DFT results

amorphous InGaZnO_x (In/Ga/Zn molar ratio 1/3/6), Zn atom (neighbours O at 1.90, 1.92 and 2.01 Å; nearest metal Ga at 2.83 Å; 2.14 Å from the defect) at an O vacancy (charge +1; the missing O was bonded to 1 Ga and 3 Zn; nearest metals Ga at 1.8 Å, Zn at 1.9 Å, Zn at 2.1 Å, Zn at 2.6 Å and Zn at 3.3 Å) by r²SCAN (remark: a learned potential made the glass; this form is never the stable one in HSE06) → integrated s spin density within the atom's PAW sphere 0.006 electrons, p component of the local spin magnetization in the PAW sphere 0.018 electrons, d-orbital spin population in the atom's PAW sphere 0.015 electrons
ZnTe, Ga_Zn center by r²SCAN+rVV10 (remark: this charge state isn't settled) → nearest-neighbour Ga–Te distance, charge state +1 2.63 Å, gallium displacement from the lattice site in the +1 charge state 0.02 Å, nearest-neighbour Ga–Te distance, charge state 0 2.74 Å, gallium displacement from the lattice site in the 0 charge state 0.12 Å
single H atom inserted into amorphous Ti35Al15N50, in one cell, at the highest saddle of the easiest endless path, with nearby atoms N 1.28, Ti 1.88, Ti 1.92, Ti 2.02 Å away, without zero-point energy by PBEsol on rescaled r²SCAN geometries (remark: not checked against measurements; for H in metallic glasses such barriers are mostly above the measured ones; a learned potential made the glass) → activation energy of permeability (per atom, from H2 gas) 1.20 eV, activation energy for diffusion 1.84 eV
Al vacancy on Al/Pt-terminated fluorite PtAl2(110), bulk-terminated surface by RPBE + transition-state theory with r²SCAN vibrations (remark: the same calculation in r2SCAN missed its lab check on pure metals' adatoms; this ideal face wouldn't be stable in equilibrium) → log10 of the in-plane defect diffusivity perpendicular to [-110] in cm²/s at 300 °C -7.8, base-10 logarithm of the surface mass-transport coefficient δD in cm³ s⁻¹ across [-110] at 100 °C, stoichiometric material -29.6, base-10 logarithm of the surface mass-transport coefficient δD in cm³ s⁻¹ across [-110] at 300 °C, stoichiometric material -22.5, base-10 logarithm of the surface mass-transport coefficient δD in cm³ s⁻¹ across [-110] at 400 °C, stoichiometric material -20.5